Crystal, Symmetry, Functional, Result
MnThI6, R3, r2SCAN+U, E_AFM − EFM at the same geometry -0.4 meV per magnetic atom; change in the magnetic energy difference (antiparallel minus parallel) per 1% volume increase 0.02 meV per magnetic atom; ferromagnetic moment size normalised to that in the antiparallel configuration 1.00
Cu2FeO4V, "P-1, No. 2", r2SCAN+U, E_AFM − EFM at the same geometry -41.1 meV per magnetic atom; change in the magnetic energy difference (antiparallel minus parallel) per 1% volume increase 3.08 meV per magnetic atom; ferromagnetic moment size normalised to that in the antiparallel configuration 1.02; relative volume difference between parallel and antiparallel spin alignments (parallel minus antiparallel) 0.71 %; fraction of the energy advantage of antiparallel over parallel spins lost on a 1% increase in volume 7.5 %; E(FM) − E(AFM) with both orders on one fixed structure 41 meV per magnetic atom